compound  space group  system  method  remark  result
perovskite potassium magnesium fluoride  Pm-3m, No. 221  +2.25% shear, axes [001] and [110]  DFT (LDA)  -  strain energy 0.954 meV per atom; shear stress τ 1.104 GPa
RuAl2  Fddd  -0.75% uniaxial strain along [010]  mBEEF  -  strain energy 0.891 meV per atom; uniaxial stress (tension positive) -2.497 GPa
ScZrTaO6  P42nm  +2.4% biaxial strain in the (001) plane, other dimensions held  MACE-MPA-0+D3(BJ) (machine-learned potential)  -  strain energy 17.93 meV per atom; mean in-plane normal stress in the tension-positive convention 9.111 GPa
BiIn2SbTe6  Cm, No. 8  +6.75% shear, axes [100] and [010]  HSE06+D3(BJ)  -  strain energy 6.207 meV per atom; shear stress τ 0.942 GPa
scandium gallium aluminum nitride (ScGaAl2N4)  P-42m, No. 111  -1.5% uniaxial strain parallel to [001]  MACE-MPA-0 (machine-learned potential)  -  strain energy 1.265 meV per atom; uniaxial stress (tension positive) -2.229 GPa
In4Al2PSb5  P3m1, No. 156  biaxially strained by -1.5% in the (0001) plane  PET-OMat-S (machine-learned potential)  -  strain energy 4.103 meV per atom; mean in-plane normal stress in the tension-positive convention -1.373 GPa
LuSb2O4Cl  P4/mmm, No. 123  biaxially strained by +1.6% in the (100) plane  r²SCAN+D3(BJ)  -  strain energy 3.130 meV per atom; mean in-plane normal stress in the tension-positive convention 2.039 GPa
Li2Zn2AsP  Cm, No. 8  +1.2% uniaxial strain parallel to [100]  DFT-r2SCAN  -  strain energy 0.753 meV per atom; uniaxial stress (tension positive) 1.267 GPa
CdZn4Se2Te3  R3m, No. 160  -2% uniaxial strain parallel to [1-100]  DFT-r2SCAN  -  strain energy 2.130 meV per atom; uniaxial stress (tension positive) -1.240 GPa
Na (sodium)  Im-3m, No. 229  biaxially strained by -0.75% in the (111) plane  DFT-r2SCAN  doubtful: the k-mesh, or the interpolation on it, may be too coarse  strain energy 0.133 meV per atom
magnesium mercury telluride (Mg3HgTe4)  P-43m, No. 215  +3% uniaxial strain parallel to [001]  PET-OMat-S (machine-learned potential)  -  strain energy 2.100 meV per atom; uniaxial stress (tension positive) 0.680 GPa
intermetallic Ta5V  Cmmm, No. 65  biaxially strained by +0.75% in the (010) plane  SevenNet-l3i5 (machine-learned potential)  -  strain energy 0.818 meV per atom; mean in-plane normal stress in the tension-positive convention 1.014 GPa
CaZrGeO5  C2/c, No. 15  biaxially strained by +0.8% in the (001) plane  rigid-ion Morse (force field)  -  strain energy 1.193 meV per atom; mean in-plane normal stress in the tension-positive convention 1.741 GPa
zinc-blende CdS  F-43m  +0.8% uniaxial strain along [111]  DFT-r2SCAN  -  strain energy 0.348 meV per atom; uniaxial stress (tension positive) 0.548 GPa
In3Al2AsSb4  R3m, No. 160  biaxially strained by -1% in the (10-10) plane  SevenNet-0 (machine-learned potential)  -  strain energy 1.257 meV per atom; mean in-plane normal stress in the tension-positive convention -0.622 GPa
GaAl5N5P  P3m1  +3% biaxial strain in the (0001) plane  MACE-MPA-0 (machine-learned potential)  -  strain energy 19.52 meV per atom; mean in-plane normal stress in the tension-positive convention 8.595 GPa